First-principles data

| Crystal | Symmetry | System | Theory | Remark | Result |
|---|---|---|---|---|---|
| palladium fluoride (PdF₄) | - | slab cut parallel to the (100) plane, ~12 Å thick, outermost F replaced by Cl | PBEsol+DMFT | - | calculated electronic band gap 0.5 eV |
| cesium thallium bromide (CsTlBr₄) | P2₁2₁2₁, no. 19 | point defect Se_Br (site 1 of 4), 6.25% Se doping | LDA | doubtful | total magnetization of the cell 0.333 Bohr magnetons; highest spin magnetic moment among all atomic sites 0.099 Bohr magnetons |
| La₄RuIr intermetallic | Cmmm, no. 65 | (1 0 0) surface, film thickness 14.1 Å | PET-OMat-S (machine-learned potential) | - | E_surf 0.6 J m⁻² |
| Ag₂HgSiS₄ | I-42m, no. 121 | point defect Sb_Hg, on 1 of 4 sublattice sites | r2SCAN | - | lattice parameter a 5.723 Å; lattice parameter c 11.14 Å; average of the 4 shortest interatomic distances from the doping site 2.695 Å; change in cell volume per atom 1.736 % |